Calculated properties

Within r2SCAN, F7 Hg2 Rb3 in I4/mmm is found to have a net magnetic moment μ of 0.0 μB/atom.
Al1 Cr1 Mg1 O4 in P4_122 was studied in r2SCAN+U, where its E_AFM − EFM at the same geometry equals -30.5 meV per magnetic atom, its change in E_AFM − EFM per 1% volume expansion equals 1.92 meV per magnetic atom, its volume change on going from antiparallel to parallel spin order equals 0.22 %, its local moment size ratio mFM/m_AFM equals 1.01, its proportion of the energy gain from antiparallel spin ordering removed by expanding the cell volume by 1% equals 6.3 % and its energy difference EFM − E_AFM at the same geometry equals 30 meV per magnetic atom.
Within HSE06, Cr1 N2 Y1 in R-3m is found to have a HSE06 band gap reduction on ferromagnetic spin alignment of 1.73 eV and a HSE06 electronic gap with all magnetic moments aligned parallel of 0.47 eV.
Within r2SCAN, C1 Nb2 Pt1 in P6_3/mmc is found to have an Allen-Dynes logarithmic average frequency ωln calculated with the r2SCAN functional of 8.9 meV, a r2SCAN London penetration depth λL in the clean limit of 68 nm, a ξ0 (clean limit, r2SCAN) of 30 nm, a Fermi-surface variation of the superconducting energy gap Δ calculated with r2SCAN of 57 % and a r2SCAN product λ⟨ω²⟩ of EPC constant and mean square phonon frequency of 422 meV².